Simulation summary

compound & space group & system & method & remark & result & lab value \\
\hline
cubic zinc hafnium oxide (Zn6HfO8) & Fm-3m & - & HLE16 & - & theoretical smallest direct gap 2.930 eV & - \\
trigonal rubidium cesium platinum fluoride (RbCsPtF6) & P312 & - & HSE06 & - & theoretical smallest direct gap 5.001 eV & - \\
cubic Ba2GaSbO6 & Fm-3m & - & r2SCAN & - & theoretical smallest direct gap 1.146 eV & - \\
LaBiO4 & C2/c & - & WC & - & theoretical smallest direct gap 1.079 eV & - \\
monoclinic Au2Te2S & C2/m & - & HISS+SOC & doubtful & theoretical smallest direct gap 1.158 eV & - \\
cubic Mg-Ti-Rh-Tl compound MgTiRhTl & F-43m & - & TPSSh & - & theoretical smallest direct gap 1.474 eV & - \\
orthorhombic InGaS2Se & Cmc2_1 & - & evGW@r²SCAN & - & theoretical smallest direct gap 2.979 eV & - \\
SnGe3Se4 & Pm & - & r²SCAN+rVV10 & - & theoretical smallest direct gap 1.090 eV & - \\
orthorhombic Cd4PbS3Se2 & Imm2 & - & PBEsol & - & theoretical smallest direct gap 1.649 eV & - \\
orthorhombic tantalum bismuth vanadium oxide (TaBiV2O10) & Amm2 & fixed TaNbV2O10 cell & GW (G0W0@r²SCAN) & - & theoretical smallest direct gap 2.529 eV & - \\
tetragonal Ga3BP4 & P-4m2 & - & TM & - & theoretical smallest direct gap 0.640 eV & - \\
monoclinic cadmium tin sulfide (CdSnS2) & C2/m & (001) in-plane biaxial strain of +2.4% & M06-HF & - & theoretical smallest direct gap 4.383 eV & - \\
monoclinic NiP2 & C2/c & +3% biaxial strain in the (010) plane, other dimensions held & GAM & - & theoretical smallest direct gap 0.728 eV & unstrained NiP2 (monoclinic, C2/c): band gap = 0.5 eV (polycrystal, thermal gap, extrapolated to 0 K, resistivity versus temperature) \\
monoclinic Cd2Si2PSbAs2 & C2 & uniaxial strain ε = +2% along [010] & r²SCAN0 & - & theoretical smallest direct gap 2.051 eV; energy relative to the unstrained cell 2.206 meV/atom; uniaxial stress, positive in tension 1.477 GPa & - \\
trigonal calcium magnesium arsenide (CaMg5As4) & P-3m1 & (10-10) in-plane biaxial strain of -1.5% & PBEsol & - & theoretical smallest direct gap 1.191 eV & - \\
Rb2KAu3Bi2 & R-3m & - & HSE12s & - & theoretical smallest direct gap 1.581 eV; hole mass (harmonic mean over directions) 0.445 m_e; shear modulus (Hill average) 5.48 GPa; Young's modulus (Hill average) 14.78 GPa; elastic constant C11 25.25 GPa; elastic constant C12 8.50 GPa & - \\